DFT results

r2SCAN-D4//ωB97X-D3(BJ) predicts that the gas-phase reaction e + PtF5 → PtF4 + F⁺ + 2e (remark: not checked against measurements) has a 0 K thermochemical threshold energy of 19.10 eV.
ωB97M-V//ωB97X-D3(BJ) predicts that the gas-phase dissociation HfCl3(OEt)⁺ → HfCl3 + OEt⁺ (rearranged) (remark: not checked against measurements) has a ΔE of dissociation at 0 K of 1.29 eV.
LAK on r2SCAN geometries gives an O atom (bonded to 2 In and 1 Ga at 1.86 to 2.16 Å) in amorphous InGaZnO4 quenched at 270 K/ps (pristine, quenched model 3) (remark: such values missed their lab check; a learned potential made the glass) a ¹⁷O QCC (C_Q) of 5.09 MHz.
B2GP-PLYP-D3(BJ)//ωB97X-D3(BJ) predicts that gaseous CoBr(CO)3 (name: bromotricarbonylcobalt) (remark: a ground state's spin is unsure) has an E(singlet) − E(triplet) of -0.13 eV.
LAK on r2SCAN geometries gives an O atom (bonded to 1 In and 3 Zn at 1.90 to 2.22 Å) in amorphous 1:1:2 indium-gallium-zinc oxide (pristine, quenched model 4) (remark: such values missed their lab check; a learned potential made the glass) a ¹⁷O QCC (C_Q) of 4.16 MHz.
PBEsol ΔSCF on r2SCAN+rVV10 geometries gives an F atom (bonded to B, and to Ru of the surface; one of 2 alike) of intact adsorbed BF3 on bare RuAl(110) surface (coverage 1.00 × 10¹⁴ cm⁻²) (remark: its lab check passed, but had no case like this) a F 1s core-level binding energy (CLBE, Fermi-level reference, aligned to one measured peak) of 685.78 eV.
ωB97X-D3(BJ) predicts that gaseous Sn(OMe)4⁻ (doublet, anion of: tetramethoxotin) has a vibrational zero-point energy of 4.456 eV.
LC-ωPBE-D3(BJ)/SMD//B3LYP-D4 gives H3PO4-mediated Si–N bond scission in the SiBN model cluster Si(OH)3-NHBH2 in water (3 more waters included explicitly, 1 mol dm⁻³ etchant, proceeds directly with no adduct) (remark: this method missed its lab check) a free energy of the pre-reaction complex with respect to the isolated reactants at 25 °C of 20.2 kJ/mol, a free energy of activation (ΔG‡) measured from the separate reactants for replacing the Si-N bond with Si-O at 25 °C of 102.7 kJ/mol and a product-complex free energy at 25 °C, referenced to the free reactants of -26.8 kJ/mol.
r2SCAN predicts that substitutional F at the O site in amorphous Ga2O3 (O site, originally CN = 3 with r(O–Ga) = 1.82, 1.84, 1.89 Å, EC − EF = 0, w.r.t. ½F2 and ½O2) (remark: a learned potential made the glass; not checked against measurements; one site in one model; the ion has left its site, so it's more like an interstitial near a neutral vacancy) has a formation energy of the defect in the -1 charge state of 0.80 eV.
ωB97M-V/C-PCM//B3LYP-D4 predicts that the aqueous oxidation of the Si-Si bond of SiH2(SiH3)-SiH3 (a cluster model of silicon) by H2O2 with F⁻ (3 more explicit waters, c(etchant) = 1 mol/L, etchant preassembled, oxidation in multiple steps) (remark: this method missed its lab check) has an activation free energy at 25 °C (largest rise from the reactants or any earlier minimum) of 98.5 kJ/mol and a per-bond log10 TST rate (rate in s⁻¹) for 1 M preassociated etchant at T = 25 °C of -4.5.
r2SCAN+rVV10 gives the band of the wag of SbH2 bonded to Si (mixed with the motion of the slab's own bonds; one mode per cell) at the reacting site after the step SbH3(g) → SbH2* + H* (at two bonded surface atoms (bare Si and bare Si)) on otherwise H-passivated (110) surface of Si (simulation cell of 1.3 nm²) (remark: not checked against measurements; this method's intensities are noisy on Si and Ge, and weak ones by twofold or more; the product may have lower forms) a surface-normal component of the infrared intensity per cell of 5.7 km/mol.
harmonic transition-state theory on RPBE//rev-vdW-DF2 predicts that the reaction BHBr2* → BBr2* + H* on W(110) has a 200 °C forward rate constant, log10(k/s⁻¹) of 9.3, a 300 °C forward rate constant, log10(k/s⁻¹) of 10.1, a 400 °C forward rate constant, log10(k/s⁻¹) of 10.7, a 300 °C reverse rate constant per site at unit coverages, log10(k/s⁻¹) of 9.7 and a reactive sticking coefficient at 300 °C (log10) of 0.0.
r2SCAN on r2SCAN+rVV10 geometries predicts that an F atom (bonded to C; one of 6 alike) of intact adsorbed hexafluoroacetylacetone (enol) on fluorinated monoclinic HfO2(-111), with 18.3 F per nm² (coverage 0.76 per nm²) (remark: the surface is metastable, as it has a lower form; a bond of the surface opens) has a net Bader charge of the fluorine atom in the ground state of -0.64 e, a net Bader charge of the core-ionized fluorine atom, core-hole charge included of 0.08 e, a Bader electron gain ΔN of the adsorbate in response to core ionization (overestimates the transferred charge) of 0.05 and an initial-state ΔBE(F 1s) range across like atoms (max − min) of 0.15 eV.
RPBE + a Boltzmann size-effect model predicts that CsCl-type TiRe (no grain boundaries, completely diffuse surface scattering, orientation average) (remark: not checked against measurements; its bulk resistivity comes from a calculation that missed its lab check) has a film resistivity ρ at t = 5 nm, T = 295 K of 12.9 uOhm cm, a film resistivity ρ at t = 10 nm, T = 295 K of 9.84 uOhm cm, a film resistivity ρ at t = 20 nm, T = 295 K of 8.21 uOhm cm and a film resistivity ρ at t = 50 nm, T = 295 K of 7.24 uOhm cm.
RPBE on r2SCAN+rVV10 geometries predicts that single Au atom on freestanding graphene containing a C monovacancy at 4% biaxial tension (remark: the same calculation in r2SCAN+rVV10 missed its lab check) has a binding energy at the most stable site, relative to the free atom (positive = bound) of 2.64 eV, a relative energy of the permeation transition state (reference: isolated atom) of -1.11 eV, an energy at the global minimum site vs. adatom on the pristine sheet of -2.80 eV and a ΔETS for passing through the sheet (ref. adatom on pristine sheet) of -1.27 eV.
r2SCAN+rVV10 gives monoclinic (P21/c) Hf0.5Zr0.5O2 where Sc occupies 6.25% of the cation sites and F occupies 3.12% of the anion sites (cell and ions relaxed to zero stress, single Hf15Zr15Sc2O62F2 SQS cell) a ⟨ε^S⟩, static relative permittivity of 18.0, a lowest eigenvalue of the clamped static dielectric tensor of 15.0, a middle eigenvalue of the static dielectric tensor at fixed strain of 18.9 and a largest principal low-frequency dielectric constant, clamped (fixed strain) of 20.2.